Computed values

| formula | space group | theory | remark | result |
|---|---|---|---|---|
| ScIn3Al2N6 | Cm | PET-OMat-S (machine-learned potential) | - | K_0 140 GPa |
| tetragonal Ge1 Mo2 Si7 W2 | P4mm | revTPSS | doubtful: it includes the strain energy of another functional's geometry | ΔE_f -0.53 eV atom⁻¹ |